Calculated properties

With r2SCAN+rVV10, we obtain for MgIn₂Te₄ (I-4) an effective mass of holes in the a–b plane of 0.72 m0 and a m_h* along c of 0.78 m0.

Calculations on Hf2FePtSb2 (I-42d) with r2SCAN meta-GGA yield an effective mass of holes in the a–b plane of 1.3 m0 and a m_h* along c of 4.8 m0.

With r2SCAN meta-GGA, we obtain for K₂Ni₂NpS₄ (C2/m) a m*_h,b of 3.0 m0, a hole effective mass along the a axis of 3.5 m0 and a hole effective mass perpendicular to the ab plane of 28 m0.

With r2SCAN meta-GGA, we obtain for Cm(CO₃)F (P-62m) a m_h* along c of 1.3 m0.

Calculations on CsGaCr₂O₈ (C2/m) with r2SCAN meta-GGA yield a m*_h,b of 1.5 m0, a hole effective mass at 9° from the a axis of 7.5 m0 and a hole effective mass m_h* at 9° from the (001) normal of 41 m0.

With r2SCAN+rVV10, we obtain for RbKSiTeS₂ (C2/m) a hole effective mass at 10° from the normal to the bc plane of 1.3 m0, a m*_h,b of 1.4 m0 and a hole effective mass at 10 degrees from the crystallographic c direction of 7.7 m0.

With r2SCAN meta-GGA, we obtain for RbH₄Cl (Pmmn) a m*_h,b of 1.8 m0, a hole effective mass along the a axis of 8.7 m0 and a m_h* along c of 13 m0.

Calculations on ZnMnO₃ (Pnma) with r2SCAN+U yield a hole effective mass along the a axis of 2.3 m0, a m*_h,b of 2.7 m0 and a m_h* along c of 3.1 m0.

Calculations on SrCu₂S₂ (Fddd) with r2SCAN meta-GGA yield a m*_h,b of 0.57 m0, a m_h* along c of 0.68 m0 and a hole effective mass along the a axis of 0.70 m0.

Calculations on CsAgMnCl₄ (P2₁/m) with r2SCAN+U+rVV10 yield a m*_h,b of 0.93 m0.

Calculations on BaTlBi (P3m1) with r2SCAN+rVV10 yield an effective mass of holes in the a–b plane of 0.39 m0 and a m_h* along c of 0.32 m0.

Calculations on Si₃H (R-3m) with r2SCAN+rVV10 yield an effective mass of holes in the a–b plane of 0.34 m0.

With r2SCAN+rVV10, we obtain for Ca3GeBr8 (R-3m) an effective mass of holes in the a–b plane of 1.5 m0 and a m_h* along c of 2.9 m0.

With r2SCAN+U, we obtain for Li₄CoSiO₆ (C2) an effective mass of holes in the [101] direction of 1.2 m0, a m*_h,b of 2.6 m0 and a hole effective mass along a direction 3° from [10−1] of 12 m0.

Calculations on FrCa(CO3)F (P-62m) with r2SCAN meta-GGA yield an effective mass of holes in the a–b plane of 6.3 m0 and a m_h* along c of 14 m0.

Calculations on Li₂PtS₂ (Immm) with r2SCAN meta-GGA yield a m_h* along c of 0.78 m0, a m*_h,b of 1.0 m0 and a hole effective mass along the a axis of 1.1 m0.

With r2SCAN+rVV10, we obtain for CrMo₂Se₂S₄ (R3m) an effective mass of holes in the a–b plane of 0.81 m0 and a m_h* along c of 1.4 m0.

Calculations on TlIn₂Br₃ (P2₁/m) with r2SCAN+rVV10 yield a m*_h,b of 0.40 m0, a hole effective mass at 5 degrees from the crystallographic c direction of 1.1 m0 and a hole effective mass at 5° from the normal to the bc plane of 6.8 m0.

Calculations on BaIn₂Te₄ (P4/nbm) with r2SCAN+rVV10 yield an effective mass of holes in the a–b plane of 1.0 m0 and a m_h* along c of 0.57 m0.

Calculations on K2TmSbTe4 (P2/m) with r2SCAN+rVV10 yield a hole effective mass along the a axis of 0.47 m0, a m*_h,b of 1.0 m0 and a hole effective mass perpendicular to the ab plane of 10 m0.

Calculations on double perovskite Sr₂YBiO₆ with r2SCAN meta-GGA yield a m*_h,b of 5.0 m0, a hole effective mass at 5 degrees from the crystallographic c direction of 6.0 m0 and a hole effective mass at 5° from the normal to the bc plane of 7.1 m0.

With r2SCAN meta-GGA, we obtain for VCrGa (I4mm) an effective mass of holes in the a–b plane of 2.0 m0 and a m_h* along c of 1.8 m0.

With r2SCAN meta-GGA, we obtain for BaAg₂CrS₄ (I-42m) an effective mass of holes in the a–b plane of 0.61 m0 and a m_h* along c of 2.1 m0.

With r2SCAN+rVV10, we obtain for MgSn3Br2Cl6 (C2/m) a hole effective mass at 17 degrees from the crystallographic c direction of 0.96 m0, a m*_h,b of 1.5 m0 and a hole effective mass at 17° from the normal to the bc plane of 1.6 m0.